Simulation summary

According to DFT (LDA), the (010) surface plane of CrAlB₃ (chromium aluminum boride) in No. 8 (8.8 Å thick film) (remark: doubtful) has a work function of 4.5 eV.

According to DFT-PBEsol, Th₂SiGe (010) in No. 26 (5.9 Å thick film) has a work function of 3.3 eV.

At the DFT (r2SCAN) level, the (100) surface of epsilon-HfH2 in I4/mmm (8.7 Å film) shows a work function of 3.1 eV.

According to DFT-PBE, rhombohedral antimony (101̄1) in No. 166 (10.8 Å thick film) has a work function of 4.5 eV. As measured, Sb (rhombohedral, R-3m) has a work function of 4.6 eV.

According to rev-vdW-DF2, a two-dimensional crystal of CdI2-type iron(II) iodide (3-layer slab) has a work function of 5.1 eV.

At the DFT (r2SCAN) level, the (001) surface of TiAl2 in I41/amd (18.1 Å film) shows a work function of 4.3 eV.

According to DFT (r2SCAN), the (100) surface plane of Pd₂InSb (palladium indium antimonide) in No. 31 (3.9 Å thick film) has a work function of 4.4 eV.

According to DFT-PBEsol, the (101̄0) surface plane of ScAgGe (scandium silver germanide) in No. 189 (9.8 Å thick film) has a work function of 4.4 eV.

At the DFT (LDA) level, a (001)-oriented slab of Au-Ga compound AuGa (roughly 9 Å in thickness, outermost Ga sites occupied by Zn) shows a work function of 4.5 eV.

According to DFT-PBE, the (010) surface of CrAs in Pnma (7.2 Å film) has a work function of 4.7 eV.

At the PBEsol+D3(BJ) level, the (0001) surface plane of Au-Ag compound Au₂Ag in No. 164 (14.1 Å thick film) shows a work function of 5.1 eV.

At the DFT-PBE level, the (100) surface plane of WCrSi₄ (tungsten chromium silicide) in No. 12 (11.5 Å thick film) (remark: doubtful) shows a work function of 4.4 eV.

At the DFT (LDA) level, the (110) surface of VPtSi in F-43m (6.1 Å film) shows a work function of 4.6 eV.

At the DFT-PBEsol level, FeSeS (100) in No. 31 (8.6 Å thick film) (remark: doubtful) shows a work function of 5.0 eV.

At the DFT (r2SCAN) level, the (100) surface of La3Sn7 in Cmmm (9.1 Å film) shows a work function of 3.7 eV.

At the DFT-PBEsol level, the (010) surface of Pd4Co2Si3 in Amm2 (5.2 Å film) shows a work function of 4.8 eV.